DFT results

Compound  Symmetry  System  Functional  Result  measured
AmOI  -  2D form  rev-vdW-DF2+U+SOC  maximum atom-resolved spin moment 5.765 Bohr magnetons; largest magnitude of the atomic orbital moment μ_L 1.725 Bohr magnetons  -
FeVAs2O8F2  No. 2  -  GAM  maximum atom-resolved spin moment 4.084 Bohr magnetons  -
CoTi2VO6  No. 146  -  r²SCAN  maximum atom-resolved spin moment 2.560 Bohr magnetons  -
Cr2Al  No. 164  up-up-down magnetic order  OFR2  maximum atom-resolved spin moment 0.000 Bohr magnetons; total energy with respect to the solution started from parallel spins 0.002 meV per Cr atom  Cr2Al (I4/mmm): ordered moment = 0.95 μB (for Cr)